Simulation summary

F at the symmetric Σ9 (114)[1-10] tilt GB in Ir (fcc), areal solute density 0.8 atoms/nm² by RPBE (remark: the same calculation in r2SCAN missed its lab check; a lower structure may exist) => strongest-binding-site segregation energy, relative to the most stable site in bulk Ir (negative if bound) -1.54 eV